First-principles data

hieratite (K2SiF6) was studied in an estimate of Eu²⁺'s light (r2SCAN+U ΔSCF and a learned potential's force constants, scaled to measurement), where its estimated E_em(Eu²⁺, 5d → 4f) equals 3.72 eV.

Within HSE (33% exact exchange) defect and phase energies in mass action, GaAs, doped with 10^18.1 cm⁻³ Zn, grown at 750 °C with anion share 0.2 and 10^−2 bar of hydrogen, annealed at 500 °C is found to have a dopant supersaturation of -0.548 eV.

Y2CI2 [P-3m1] was studied in HSE06 hybrid DFT, where its formation enthalpy equals -1.15 eV per atom.

Hg2CaSrO4 [R-3m, #166] was studied in r2SCAN meta-GGA, where its electronic contribution to the dielectric constant from r2SCAN equals 3.74.

Within r2SCAN+rVV10, BaKAs [F-43m, #216] is found to have a formation enthalpy of -0.97 eV per atom.

Within r2SCAN meta-GGA, HfK2TeO6 [Fm-3m, #225] is found to have a volume of 12.8 Å^3/atom.

C-face 3C-SiC(111) with a 1:1:1 mixed CN/F/P termination was studied in DFT (PBEsol), where its ΔE_graft equals 0.554 eV per site.

Within r2SCAN hyperfine tensors, the NV⁻ center in diamond with 3.55% ¹³C under (−1.5, +1.5, 0)% strain is found to have a nuclear-spin quantum memories per color center of 1.42.

Al4La2H [P-4m2, #115] was studied in r2SCAN meta-GGA, where its maximum local magnetic moment equals 0.07 μ_B, its spontaneous magnetization equals 0.06 T and its abs(P(E_F)) equals 34 %.

the (111) PtLu surface [Cmcm, #63] was studied in DFT (PBE), where its work function equals 3.67 eV.

AlScCO [P63mc, #186] was studied in r2SCANh, where its calculated band gap E_g equals 2.13 eV.

CdTlNaF6 [I4mm, #107] was studied in HSE06 hybrid DFT, where its calculated band gap E_g equals 2.25 eV.

Within DFT (PBE), Pd2YP2 [I4/mmm, #139] is found to have a volume of 16.7 Å^3/atom.

Within r2SCAN meta-GGA, the (0001) Al3Ca4Si3 surface [P-3m1, #164] (another cut of the same face) is found to have an E_surf of 0.47 J m-2.

Within r2SCAN+rVV10, InTlF6 [R-3, #148] is found to have a volume of 14.4 Å^3/atom.

Within DFT (PBEsol), ZrSn3O8 [P2] is found to have a ρ of 6.61 g/cc.

ScAlO3 perovskite [Pnma] was studied in r2SCAN meta-GGA, where its formation enthalpy equals -3.57 eV per atom.

Within the study of adsorption in HSE06 (starting from r2SCAN's structures), the (110) NbSBr surface [Imm2, #44] is found to have a HSE06 adsorption energy of CO of -0.83 eV.

Within HSE06+D3, TaOF2 [Cmmm, #65] is found to have a calculated smallest direct band-gap energy E_g,dir of 1.24 eV, a ρ of 6.20 g/cc and a ΔE vs. competing phases of 197 meV per atom.

HfO2: monoclinic HfO2 with 1 Ag, 1 C, 1 O and 1 H added, in charge state +2, structure 53a1da was studied in PBEsol, where its energy referenced to the starting point equals -6.25 eV.

Within DFT (PBE), cubic BiAuCa is found to have a net spin moment of 0.00 Bohr magnetons per atom.

ZnCdGeO4 [I212121, #24] was studied in r2SCAN meta-GGA, where its volume equals 13.1 Å^3/atom.

Within r2SCAN meta-GGA, Pt2Ir2Rh [I4/mmm, #139] is found to have a formation enthalpy of 0.02 eV per atom.

LaGdCu4 [P6/mmm] was studied in r2SCAN meta-GGA, where its calculated band gap E_g equals 0.00 eV.